Q: What does PBE give for KNaAg₂Se₂ in Cm?
A: The mean interatomic distance between silver and its 9 nearest neighbouring atoms is 3.099 Å and the mean interatomic distance between sodium and its 9 nearest neighbouring atoms is 3.140 Å.

Q: What does PBE give for K₂Na₅AgSe₄ in Cm?
A: The mean interatomic distance between silver and its 9 nearest neighbouring atoms is 3.042 Å and the mean interatomic distance between sodium and its 9 nearest neighbouring atoms is 3.253 Å.